We ran r²SCAN on rhombohedral BiSSc$_{2}$(11$\bar{2}$0) surface in No. 166 (t$_{film}$ = 5.7 Å) and found that its work function φ is 3.85 eV.

When monoclinic MnSe$_{4}$Ti in No. 12 is calculated with r2SCAN+rVV10, the a-axis lattice constant is 13.40 Å, the unit-cell parameter b is 3.550 Å, the cell length c is 6.099 Å, the crystallographic density D$_{x}$ is 5.357 g/cc, the mean nearest-neighbour (NN) spacing is 2.507 Å and the ∠(a, c) of the conventional cell is 116.5 degrees.

When IrRuNi6Ge2Si6 in R3 is calculated with LDA (remark: doubtful: it includes the strain energy of another functional's geometry), the ΔE$_{f}$ is -0.48 eV/atom.

We ran r²SCAN on SrCaMnBiO$_6$ in #8 and found that its ΔE$_{f}$ is -2.26 eV/atom.

When a (10-10) film of Ta2Co3Sn (about 13 Å thick (on the ordered crystal's own axes), with Ir for the outermost Co) is calculated with LDA, the work function φ is 4.51 eV.

We ran HSE06 on cubic AuInScZn(110) surface in No. 216 (t$_{film}$ = 4.7 Å) and found that its calculated energy gap is 0.00 eV.

We ran r²SCAN on tetragonal MnPt$_{2}$Zr(100) surface in No. 119 (t$_{film}$ = 5.9 Å) (remark: doubtful: it includes the strain energy of another functional's geometry) and found that its specific surface energy is 2.22 J m-2.

We ran LDA on a 2D form of tetragonal Te$_{2}$V$_{3}$ in No. 139 (1L) (remark: doubtful: it includes the strain energy of another functional's geometry) and found that its ΔE$_{f}$ is -0.15 eV/atom.

When tetragonal Cl$_{4}$Cs$_{2}$I$_{2}$Te(101) surface in No. 139 (t$_{film}$ = 12.5 Å) is calculated with HSE06, the specific surface energy is 0.04 J m-2.

When orthorhombic CFe$_{2}$V in No. 33 is calculated with SevenNet-0 (machine-learned potential), the V/N is 10.0 Å^3/atom.

We ran r²SCAN on the Cu$_{\mathrm{Pd}}$ defect in orthorhombic Cl$_{3}$CsPd in No. 72 (sublattice concentration 1/8) and found that its total spin moment m$_{s}$ of the cell is 1 μB and its maximum local spin moment is 0.559 μB.

When Sr substituting for Ca (site 3 of 3) in CaGeO3 wollastonite in P-1 (1 in 6) is calculated with r²SCAN, the a-axis lattice constant is 7.315 Å, the unit-cell parameter b is 7.587 Å, the cell length c is 8.143 Å, the mean distance between the dopant and its 6 nearest neighbours is 2.536 Å and the relative change in mean atomic volume is 1.003 %.

When Ca3Cu7MgZn in R3m is calculated with PBEsol, the near-Fermi-level density of states (DOS, window half-width ≈ 0.4 eV) is 0.486 states/eV per atom, the Hill-averaged shear modulus G$_{H}$ is 25.79 GPa, the E$_{VRH}$ is 69.46 GPa, the highest Gamma-point phonon wavenumber of the calculated cell is 311.2 cm^-1, the mixing enthalpy with respect to R$\bar{3}$m Ca$_{3}$Cu$_{7}$Zn$_{2}$ and R$\bar{3}$m Ca$_{3}$Cu$_{7}$Mg$_{2}$ is -2.255 meV/atom and the Poisson's ratio (Hill) is 0.346.

We ran PBEsol on the (100) surface of Na2ZnPH in P21/m (6.0 Å film) and found that its calculated energy gap is 0.88 eV.

We ran r²SCAN on orthorhombic Mo$_{3}$TaTi(010) surface in No. 42 (t$_{film}$ = 6.8 Å) and found that its specific surface energy is 2.72 J m-2.

We ran PBEsol on Ba2Zn2O2SeTe in P3m1 and found that its V/N is 23.7 Å^3/atom.